First-principles data

K2AgGeBr5 (space group Cmc21) | r2SCAN+rVV10 | electron effective mass along a: 0.27 m0 | m_e* along c: 1.4 m0
YBr2Cl (space group C2/m) | r2SCAN+rVV10 | electron effective mass at 16° from the a axis: 1.1 m0 | conduction-band effective mass along b: 1.6 m0 | electron mass 16° off the ab-plane normal: 1.8 m0
KTlIn2I4 (space group P2/m) | r2SCAN+rVV10 | conduction-band effective mass along the [101] axis: 0.25 m0 | conduction-band effective mass along b: 0.26 m0 | conduction-band effective mass along the [10−1] axis: 0.74 m0
NaY(SeO3)2 (space group Pna21) | r²SCAN | electron effective mass along a: 2.8 m0 | conduction-band effective mass along b: 3.1 m0 | m_e* along c: 3.3 m0